{"formula": "stepped H-covered Si(001)-(2×1) with SB steps of the rebonded type", "case": "reaction Si2H6(g) + H* → SiH3* + SiH4(g) (exchange with a surface group; the molecule's Si atom gives one of its own H atoms to the leaving group, and takes the surface's) at a surface Si atom that is rebonded to a step, 4.73 nm² cell", "xc": "transition-state theory on RPBE//r2SCAN+rVV10", "remark": "not checked against measurements", "log10 of the rate of crossing the barrier in s⁻¹ (from the gas at 1 Torr, per free site, 400 °C)": -12.2, "log10 of the rate of crossing the barrier in s⁻¹ (from the gas at 1 Torr, per free site, 600 °C)": -8.7, "log10 of the rate of crossing the barrier in s⁻¹ (from the gas at 1 Torr, per free site, 800 °C)": -6.5, "log10 of the rate of crossing the barrier in s⁻¹ (from the gas at 1 Torr, per free site, 1000 °C)": -5.0}
{"formula": "α-cristobalite SiO₂(101) with a surface fluorine density of 4.9 nm⁻²", "case": "etch step (*O)2SiF2 + H2O(g) → (*O)SiF2(OH) + *OH (H2O breaking the Si-O back bond; once the site has reacted with 1 HF), 1.63 nm² cell", "xc": "transition-state theory on HSE06-D3(BJ)//r2SCAN+rVV10 with a ωB97M-V cluster correction", "remark": "r2SCAN+rVV10 missed its lab check on barriers; a lower path may exist", "log10 of the rate of crossing the barrier in s⁻¹ (from the gas at 1 Torr, per free site, 25 °C)": -14.3, "log10 of the rate of crossing the barrier in s⁻¹ (from the gas at 1 Torr, per free site, 250 °C)": -7.3, "log10 of the rate of crossing the barrier in s⁻¹ (from the gas at 1 Torr, per free site, 600 °C)": -3.4, "log10 of the rate constant of crossing the barrier in s⁻¹ (from the adsorbed state, 25 °C)": -7.9, "log10 of the rate constant of crossing the barrier in s⁻¹ (from the adsorbed state, 250 °C)": 0.3}